First-principles data

The reaction Hf-O + H2 → Hf-H + H-O of one molecule with one Hf-O bond in non-crystalline HfSiO4 (typical-bond average, N = 3) was studied in r2SCAN+rVV10 (remark: this method missed its lab check on reaction energies; a learned potential made the glass; the search is unsure in glasses with a metal; at some sites the attacked bond doesn't fully break), where its reaction energy relative to the gas-phase molecule and the pristine glass (negative = exothermic) equals 1.34 eV.
Within r2SCAN+rVV10, polar orthorhombic (Pca21) HfO2 with N on 3.12% of the anion sites and compensating vacancies on 1.56% of the O sites ((001) film at +2% biaxial strain, Hf32O61N2 cell) (remark: not checked against measurements) is found to have a mean strain-clamped static permittivity, electronic plus ionic of 22.9, an out-of-plane static dielectric constant at fixed strain of 23.3, a mean high-frequency relative permittivity of 4.79, a low-frequency dielectric constant along [100], the long axis, at constant strain of 20.3, a static dielectric constant along b at fixed strain of 25.2 and a static relative permittivity εr along the polar c-axis at constant strain of 23.3.
Within CCSD(T)//ωB97X-D3(BJ), the gas-phase dissociative electron attachment e⁻ + C6H5I → C6H4I⁻ (SMILES Ic1[c]cccc1) + H (parent molecule: iodobenzene) (remark: not checked against measurements) is found to have a thermodynamic energy threshold E_thr at 0 K of 2.99 eV.
Within ωB97M-V//PBE0-D3(BJ), gaseous Nb(CH3O)5 (10 Pa in 100 Pa N2) (remark: not checked against measurements) is found to have a log10 of the equilibrium fraction of formula units present as monomers at 100 °C of -2.4, a log10 of the equilibrium fraction of formula units present as monomers at 200 °C of -0.3, a log10 of the equilibrium fraction of formula units present as monomers at 300 °C of 0.0 and a log10 of the equilibrium fraction of formula units present as monomers at 400 °C of 0.0.
Within DFT (r2SCAN), a Si dangling bond (backed by three Si, a centre of the Pb family) with added H near the interface of SiO2 on (110) silicon (d_int = 0.8 Å (in Si, from interface #2)) (remark: one site in one model; a lower structure may be missing; the same calculation in HSE06 missed its lab check) is found to have a passivation energy E_pass vs. molecular H2 (EF = Ev + Eg/2 of Si, exothermic if negative) of -1.04 eV.
An O atom (bonded to 1 Zn at 2.06 Å and 3 Hf at 2.15 to 2.20 Å; 4.7 Å from the defect's centre; 2.6 Å into the amorphous HfO2 from the interface) at an O vacancy (charge +2; 5.8 Å into the amorphous HfO2 from the interface) in a stack of a-HfO2/a-InGa3Zn2O8 stack was studied in HSE06 ΔSCF (remark: atoms' shifts narrowly missed their lab check; one small model of the interface), where its O 1s CLS vs. the same atom with the defect absent equals 0.97 eV.
Within rev-vdW-DF2, fluorine transfer from adsorbed SiClF to the Si-terminated (10-11) surface of hexagonal MoSi2 to form adsorbed SiCl (remark: this method missed its lab check) is found to have an energy barrier for the surface reaction from the adsorbed initial state of 0.31 eV.
Within LAK ΔSCF on r2SCAN geometries, an O atom (neighbours Ga at 2.03 Å (which has 5 O), In at 2.04 Å (4 O), In at 2.22 Å (6 O); 2.34 Å from the defect) at an O vacancy (charge +2; the missing O was bonded to 2 In and 1 Ga; nearest metals In at 2.3 Å, In at 2.5 Å, Ga at 3.0 Å, In at 3.2 Å and Ga at 3.4 Å) in amorphous InGaZnO4 (remark: not checked against measurements; a learned potential made the glass; without the cell's charged background, about 0.2 eV higher per unit of positive charge) is found to have a ΔBE(O 1s) relative to the O mean in the defect-free film of 0.32 eV.
A N_{Si} center in zinc-blende Si0.5Ge0.5 (an ordered alloy, charge -1, atom: Si with 4 Ge at 2.39 to 2.40 Å, 4.6 Å from the defect) was studied in PBEsol ΔSCF on r2SCAN geometries (remark: such values missed their lab check; metastable, as the same atoms form a lower defect; one k-point can split like atoms by about 0.3 eV; the frozen core may make Si's shifts 10 to 20% too large), where its Si 2p core-level shift relative to the perfect crystal equals -0.47 eV.
The Li_{Zn}–v_{Zn} pair in B4 zinc(II) oxide (-2 charge state, S = 1/2, symmetry close to C1) was studied in PBEsol on HSE06 geometries, where its N↑ − N↓ summed over all Li atoms equals 0.00 electrons, its N↑ − N↓ summed over all O atoms equals 0.91 electrons and its N↑ − N↓ summed over all Zn atoms equals 0.09 electrons.
Within rev-vdW-DF2, SiClF3 adsorbed on Si-terminated C49-TiSi2(021) (axes a < c < b) is found to have an intra-adsorbate F–Si bond length of 1.58 angstrom and an intra-adsorbate Si–Cl bond length of 2.02 angstrom.
Within DFT-PBEsol, wurtzite AlN with Ga on 8.33% of the cation sites and Y on 8.33% of the cation sites (stress-free, one quasi-random Al40Ga4Y4N48 cell) (remark: not checked against measurements) is found to have a unit-cell parameter a of 3.175 angstrom and a c of 5.058 angstrom.